{"compound": "CrNi₅C₂N₂", "space_group": "Cm", "system": "at p = 3 GPa", "method": "r²SCAN", "DOS near EF (about ±0.2 eV) [states/eV per atom]": 0.543}
{"compound": "Na2LaRuO6", "space_group": "Fm-3m", "method": "BEEF-vdW", "DOS near EF (about ±0.2 eV) [states/eV per atom]": 0.467}
{"compound": "TaRuCo₂", "space_group": "I4/mmm", "system": "under biaxial strain of -1.6% in the (001) plane", "method": "LDA (VWN)", "DOS near EF (about ±0.2 eV) [states/eV per atom]": 0.856, "average Fermi velocity [10⁵ m/s]": 3.011}
{"compound": "IrMn₇", "space_group": "Fm3̄m", "system": "uniaxially strained by +1% along [001]", "method": "r²SCAN", "DOS near EF (about ±0.2 eV) [states/eV per atom]": 0.726, "spin polarization near EF [%]": -43.74, "maximum local spin moment [μB]": 3.800}
{"compound": "W₃GeSi₅", "space_group": "I4mm", "method": "PBEsol", "DOS near EF (about ±0.2 eV) [states/eV per atom]": 0.105}
{"compound": "La2Ru2CPb2", "space_group": "C2/m", "system": "at 2 GPa", "method": "r²SCAN", "DOS near EF (about ±0.2 eV) [states/eV per atom]": 0.515}
{"compound": "Sc₃Ti₂N₄", "space_group": "R3̄m", "method": "PBEsol", "DOS near EF (about ±0.2 eV) [states/eV per atom]": 0.386}
{"compound": "Mn2PtPdNi2", "space_group": "P4/mmm", "method": "LDA (VWN)", "DOS near EF (about ±0.2 eV) [states/eV per atom]": 1.199, "spin polarization near EF [%]": -10.78, "maximum local spin moment [μB]": 3.397}
{"compound": "Sc₃CoIn₂", "space_group": "P4/mmm", "method": "WC", "DOS near EF (about ±0.2 eV) [states/eV per atom]": 0.521, "spin polarization near EF [%]": -10.35, "maximum local spin moment [μB]": 0.705}
{"compound": "UPd₂Sn₃", "space_group": "P6/mmm", "method": "r²SCAN", "remark": "not the ground state", "DOS near EF (about ±0.2 eV) [states/eV per atom]": 0.872, "spin polarization near EF [%]": 56.04, "maximum local spin moment [μB]": 2.940}
{"compound": "Ta₂SnSe₄", "space_group": "Imm2", "system": "(100)-plane biaxial strain: +3.6%, cell clamped out of plane", "method": "r²SCAN", "DOS near EF (about ±0.2 eV) [states/eV per atom]": 0.360, "E_strained − E_unstrained [meV per atom]": 19.22, "mean in-plane normal stress in the tension-positive convention [GPa]": 3.445}
{"compound": "InGaAsSb", "space_group": "P4/mmm", "method": "OFR2", "DOS near EF (about ±0.2 eV) [states/eV per atom]": 0.557, "average Fermi velocity [10⁵ m/s]": 8.046}
{"compound": "Ir₃Ni₃Ge₂Si₂", "space_group": "Cm", "method": "HSE06", "DOS near EF (about ±0.2 eV) [states/eV per atom]": 0.398}
{"compound": "UFe₄C₄", "space_group": "I4/m", "method": "mBEEF", "DOS near EF (about ±0.2 eV) [states/eV per atom]": 0.582, "spin polarization near EF [%]": 38.47, "maximum local spin moment [μB]": 1.200}
{"compound": "LaOs₂Hg₂C", "space_group": "P4/mmm", "method": "BLYP", "DOS near EF (about ±0.2 eV) [states/eV per atom]": 0.667}
{"compound": "Mn6GaGe", "space_group": "P-6m2", "method": "PBEsol+SOC", "DOS near EF (about ±0.2 eV) [states/eV per atom]": 0.893, "maximum local spin moment [μB]": 3.009, "largest orbital moment magnitude on any atom [μB]": 0.006}
{"compound": "V₅Mn₄Cu", "space_group": "P4/mmm", "system": "at p = 9 GPa", "method": "v2-sregTM", "DOS near EF (about ±0.2 eV) [states/eV per atom]": 0.522}
{"compound": "Y₃AuZn₂Al₃", "space_group": "P6̄2m", "method": "MS-B86bl", "DOS near EF (about ±0.2 eV) [states/eV per atom]": 0.457}
{"compound": "Fe2Co3Mn4", "space_group": "C2/m", "method": "PBEsol", "remark": "doubtful", "DOS near EF (about ±0.2 eV) [states/eV per atom]": 1.299, "spin polarization near EF [%]": 9.53, "maximum local spin moment [μB]": 1.095}
{"compound": "LaMnNP", "space_group": "P4/nmm", "system": "(001)-plane biaxial strain: +3%, cell clamped out of plane", "method": "HSE06", "DOS near EF (about ±0.2 eV) [states/eV per atom]": 0.082, "spin polarization near EF [%]": 42.51, "maximum local spin moment [μB]": 2.150}
{"compound": "NiAg₂CuSn₄", "space_group": "C2/m", "method": "AM05", "DOS near EF (about ±0.2 eV) [states/eV per atom]": 0.358}
{"compound": "FeSi2", "space_group": "I4/mmm", "method": "r²SCAN", "DOS near EF (about ±0.2 eV) [states/eV per atom]": 0.344, "average Fermi velocity [10⁵ m/s]": 5.869, "spin polarization near EF [%]": 54.31, "maximum local spin moment [μB]": 1.927, "energy relative to the Cmce phase [meV per atom]": 297.3}
{"compound": "Ir₂PtCu", "space_group": "P4/mmm", "method": "rVV10", "DOS near EF (about ±0.2 eV) [states/eV per atom]": 1.224, "average Fermi velocity [10⁵ m/s]": 3.519, "shear modulus (VRH average) [GPa]": 101.8, "E_VRH [GPa]": 267.6, "c11 [GPa]": 392.0, "c12 [GPa]": 156.8}
{"compound": "InMnVH6", "space_group": "P312", "method": "PBEsol+SOC", "DOS near EF (about ±0.2 eV) [states/eV per atom]": 0.226, "maximum local spin moment [μB]": 1.086, "largest orbital moment magnitude on any atom [μB]": 0.009}